Simulation summary

HSE06 gives monoclinic CaGeTeSe (#10) (remark: doubtful: it includes the strain energy of another functional's geometry) an enthalpy of mixing ΔH<sub>mix</sub> from the R-3m end members CaGeTe<sub>2</sub> and CaGeSe<sub>2</sub> of 43.84 meV per atom.